First-principles data

Within r2SCAN+rVV10, the (11-20) surface of Al2Mo3N6 (P63/mcm) is found to have a surface energy γ of 3.10 J/m^2.

the monoclinic InSc₂S₄ (20-1) surface (C2/m) was studied in DFT-r2SCAN (remark: may be polar), where its surface energy γ equals 0.44 J/m^2.

Within DFT-r2SCAN, the orthorhombic Zn₂MgO₃ (100) surface (Cmc2₁) is found to have a surface energy γ of 1.19 J/m^2.

the rhombohedral Hf₆Al₆Ga₆ScLa₆Ca₆SbO₄₈ (10-11) surface (R-3) was studied in DFT-r2SCAN (remark: perhaps lowered by a distortion), where its surface energy γ equals 1.46 J/m^2.

The (001) surface of tetragonal silver zinc iodide (Ag₂ZnI₄) (I-4) (alt. termination) was studied in DFT-r2SCAN, where its surface energy γ equals 0.23 J/m^2.

Within DFT-r2SCAN, the orthorhombic BIT (001) surface (Aea2) is found to have a surface energy γ of 0.85 J/m^2.

Within r2SCAN+rVV10, the orthorhombic LuSbS₃ (001) surface (Pnma) is found to have a surface energy γ of 0.22 J/m^2.

Within DFT-r2SCAN, the rhombohedral Zn₁₇Th₂ (0001) surface (R-3m) (alt. termination) is found to have a surface energy γ of 1.31 J/m^2.

the rhombohedral Hf₂LuCaN₄ (01-15) surface (R-3m) was studied in DFT-r2SCAN, where its surface energy γ equals 1.72 J/m^2.

Within r2SCAN+rVV10, the monoclinic V₃BiO₉ (111) surface (C2/c) (remark: may be polar) is found to have a surface energy γ of 0.41 J/m^2.

the rhombohedral As₁₀S₁₂O₁₂ (01-18) surface (R-3m) was studied in r2SCAN+rVV10, where its surface energy γ equals 0.14 J/m^2.

Within r2SCAN+rVV10, the stannite copper cadmium tin sulphide (001) surface (I-42m) (remark: may be polar) is found to have a surface energy γ of 1.19 J/m^2.

Within DFT-r2SCAN, the tetragonal Mo₃TiN (001) surface (P4/nmm) is found to have a surface energy γ of 1.70 J/m^2.

Within DFT-r2SCAN, the hexagonal Au₃Ag₂Rb (10-10) surface (P6/mmm) (alt. termination) is found to have a surface energy γ of 0.64 J/m^2.

Within r2SCAN+U, the (011) surface of MgNiMnF6 (P21/c) is found to have a surface energy γ of 0.76 J/m^2.

Within r2SCAN+rVV10, the tetragonal AuTlS₂ (001) surface (I-42d) (remark: perhaps lowered by a distortion) is found to have a surface energy γ of 0.26 J/m^2.

Within DFT-r2SCAN, the cubic SnAuMn (310) surface (F-43m) is found to have a surface energy γ of 1.10 J/m^2.

Within DFT-r2SCAN, the monoclinic AlCu₃ (221) surface (C2/m) is found to have a surface energy γ of 1.58 J/m^2.

the monoclinic Al₂GaZn₄Au₃Li₁₀As₁₀ (15-1) surface (C2) was studied in DFT-r2SCAN (remark: may be polar), where its surface energy γ equals 0.53 J/m^2.

Within r2SCAN+rVV10, the (105) surface of YRu2Si2 (I4/mmm) is found to have a surface energy γ of 2.09 J/m^2.

The (001) surface of Cs2Rb2TiO4 (P-1) was studied in DFT-r2SCAN, where its surface energy γ equals 0.31 J/m^2.

Within r2SCAN+rVV10, the (11-20) surface of SiAsH (R3m) is found to have a surface energy γ of 0.82 J/m^2.

Within DFT-r2SCAN, the (10-10) surface of ReB3 (P-3m1) is found to have a surface energy γ of 2.91 J/m^2.

Within DFT-PBEsol, the (010) surface of orthorhombic lead metatantalate (PbTa₂O₆) (Pnma) is found to have a surface energy γ of 0.75 J/m^2.

Within DFT-r2SCAN, the tetragonal Zn₂Cs₂As₂Cl (112) surface (I4/mmm) is found to have a surface energy γ of 0.28 J/m^2.

Experimentally, the (100) surface of LiF (Fm-3m) has a surface energy of 0.34 J/m² (single crystal, (100) face, low temperature, cleavage). Within DFT-r2SCAN, the rock-salt lithium fluoride (100) surface is found to have a surface energy γ of 0.43 J/m^2.

the alpha-stannous selenide (111) surface (Pnma) was studied in DFT-r2SCAN, where its surface energy γ equals 0.27 J/m^2.

Within DFT-r2SCAN, the monoclinic AgGeSbSe₃ (010) surface (Cc) is found to have a surface energy γ of 0.23 J/m^2.

The (01-12) surface of Sc5Ti3N8 (R-3m) was studied in DFT-r2SCAN, where its surface energy γ equals 1.42 J/m^2.

the orthorhombic Re₂MoB₆ (010) surface (Cmcm) was studied in DFT-r2SCAN, where its surface energy γ equals 3.26 J/m^2.

the triclinic B₉C₂N₉ (001) surface (P1) was studied in r2SCAN+rVV10, where its surface energy γ equals 0.21 J/m^2.

the monoclinic WTiO₄ (311) surface (C2/m) was studied in r2SCAN+rVV10, where its surface energy γ equals 1.59 J/m^2.